DFT results

- diamond (C), silver substitutional (Ag_C), neutral charge state, spin moment 3 μ_B, defect density 1×10²⁰ cm⁻³: r2SCAN + T-matrix and Boltzmann transport (remark: this method missed its lab check; leaves out scattering by the defect's spin or reorientation) drop in κ_lat at T = 300 K 78 %, additional thermal resistivity at 300 K 1.5 m K/kW
- zinc-blende InAs (F-43m), S on As's site, charge +1, no free-carrier scattering, 1e20 defects/cm³: HSE06 (partly with r2SCAN force constants) + T-matrix and Boltzmann transport (remark: the same calculation in r2SCAN missed its lab check on dopants that give free carriers; the defect's scattering is probably a little low) drop in κ_lat at T = 300 K 15 %, additional thermal resistivity at 300 K 6.7 m K/kW